Simulation summary

We ran r2SCAN+rVV10 on the reaction Zr-O + H2O → Zr-OH + H-O of one molecule with one Zr-O bond in ZrO2 (amorphous) (adsorbate-free starting structure, one typical 2.05 Å bond, first shell of the target Zr: 6 O, of the leaving O: 3 Zr at 99° and 125° to the bond) (remark: a learned potential made the glass) and found that its net charge on the attacked Zr by Bader partitioning is 2.68 e and its Bader charge q(O) of the leaving atom is -1.32 e.
We ran r2SCAN+rVV10 on the reaction Zr-O + H2O → Zr-OH + H-O of one molecule with one Zr-O bond in ZrSiO4 (amorphous) (at one 2.02 Å bond picked for a low product, with the attacked Zr bonded to 6 O, and the leaving O to 3 Zr at angles of 92° and 159° to the bond, with the molecule beside it, before it reacts) (remark: a learned potential made the glass; other bonds change too) and found that its net charge on the attacked Zr by Bader partitioning is 2.73 e, its Bader charge q(O) of the leaving atom is -1.27 e, its Bader charge on the O atom of the molecule is -1.34 e and its partial charge (Bader) on the transferred H is 0.67 e.
We ran r2SCAN+rVV10 on the reaction Zr-O + HF → Zr-F + H-O of one molecule with one Zr-O bond in Zr2Al2O7 (amorphous) (at one 2.22 Å bond picked for a low product, with the attacked Zr bonded to 7 O, and the leaving O to 3 Zr at angles of 87° and 104° to the bond, in the product) (remark: a learned potential made the glass; other bonds change too; the molecule splits at another bond first) and found that its net charge on the attacked Zr by Bader partitioning is 2.70 e, its Bader charge q(O) of the leaving atom is -1.39 e, its Bader charge on the F atom of the molecule is -0.80 e and its partial charge (Bader) on the transferred H is 0.65 e.